Simulation summary

Crystal	Space group	System	Functional	Remark	Result
Bi2Te2Se	-	sheet, -1% biaxial strain in its plane	r2SCAN+D3(BJ)	-	E(ε) − E(0) 1.797 meV per atom; mean in-plane stress (σxx + σyy)/2 (negative in compression) -0.866 N/m
Ag1 Au1 Cu1 Sn1	#156	-1% isotropic strain within the (0001) plane	r2SCAN	-	cell volume per atom 19.5 Å3/atom
Sr2BiTaO6	Pmm2	-	rev-vdW-DF2	doubtful	hole effective mass (harmonic mean over directions) 1.160 m₀
Co1 Pd1 Si2	#11	[100], [010] shear strain component = +2.4%	PBE	-	electronic DOS in a window of about ±0.2 eV centered on the Fermi energy 0.329 states/eV per atom; E(ε) − E(0) 2.443 meV per atom; shearing stress 2.433 GPa